First-principles data

formula  symmetry  case  theory  remark  result
InSc3O6  Cm  -  DFT-LDA  doubtful: it includes the strain energy of another functional's geometry  formation energy from the elements -3.40 eV/atom
Y6AuSe5  C2/m  -  r²SCAN  -  cell parameter a 7.124 Å; b-axis lattice constant 12.32 Å; c lattice constant 7.107 Å; conventional-cell β 109.4 °
PbB2O3F2  P31m  neutral F vacancy, 24-atom cell  rMGGAC  -  total spin magnetic moment of the cell 0.996 Bohr magnetons; maximum atom-resolved spin moment 0.089 Bohr magnetons
HfNb2Mo3  P4/mmm  Ti substituting for Nb, 1 in 8  r²SCAN+SOC  -  DOS near EF (about ±0.4 eV) 1.066 states/eV per atom